{"compound": "diffusion of the interstitial H along the coincidence interface of Si-terminated NiSi2(111) with Ti-terminated TiN(111)", "system": "matched at 7:12 surface cells, rotated by 10.9°, TiN strained by -2.8% and -2.8%", "method": "PBEsol", "remark": "the same calculation in r2SCAN missed its lab check; an idealized interface", "migration barrier along [-101] [eV]": 1.03, "migration barrier along [1-21] [eV]": 1.03, "lowest-direction migration energy relative to bulk [eV]": 0.62, "migration barrier in the easiest direction minus the bulk's, plus the segregation energy [eV]": -1.12}